Calculated properties

Within HSE06, V_O + H near the interface of a-HfO2 on a-InGaZn4O7 (0.2 Å into the amorphous HfO2 from interface 1) (remark: one site in one model; shallow levels aren't counted; the passivant doesn't stay bonded at the defect; includes a wider rearrangement of the stack) is found to have a stable charge across the gap of amorphous InGaZn4O7 of 3 e.

Within HISS, interstitial H near the interface of amorphous Al2O3 on amorphous InGaZn4O7 (2.1 Å into the amorphous InGaZn4O7 from interface 2, bonded to 1 O at charge +1, bonded to 1 O at charge -1) (remark: one site in one model; shallow levels aren't counted) is found to have a stable charge across the gap of amorphous InGaZn4O7 of 1 e.